First-principles data

At the r²SCAN+rVV10 level, a self-trapped electron in BaAs2 (Pc) (remark: no self-trapped carrier was found) shows a trapping energy of 0.00 eV.
At the r²SCAN level, a hole trapped by its own lattice distortion in cubic strontium metasilicate (Pm-3m, cubic) shows a trapping energy of 0.32 eV, an energy level above the valence band maximum of 1.36 eV, a structural distortion energy ΔE_dist of 1.04 eV and a hopping activation energy Ea of 0.06 eV.
At the r²SCAN level, a self-trapped hole in AgMgGaF6 (P-31c) shows a trapping energy of 1.29 eV, an energy level above the valence band maximum of 2.82 eV, a structural distortion energy ΔE_dist of 1.53 eV and a hopping activation energy Ea of 0.49 eV.
According to r²SCAN+rVV10, a self-trapped electron in SbPO4 (P21/m) has a trapping energy of 1.00 eV, a trap level below the conduction band edge of 2.83 eV, a structural distortion energy ΔE_dist of 1.83 eV and a hopping activation energy Ea of 0.50 eV.
At the r²SCAN level, a self-localized electron in rhombohedral K7BaY2B15O30 (R32, rhombohedral) shows a trapping energy of 0.29 eV, a trap level below the conduction band edge of 2.30 eV and a structural distortion energy ΔE_dist of 2.01 eV.
At the r²SCAN level, a self-localized electron in monoclinic samarium(III) iodate (P2_1/c, monoclinic) shows a trapping energy of 1.34 eV, a trap level below the conduction band edge of 3.32 eV, a structural distortion energy ΔE_dist of 1.98 eV and a hopping activation energy Ea of 0.81 eV.
According to r²SCAN, a hole trapped by its own lattice distortion in cubic Sr6SnO8 (Fm-3m, cubic) has a trapping energy of 0.61 eV, an energy level above the valence band maximum of 1.75 eV and a structural distortion energy ΔE_dist of 1.14 eV.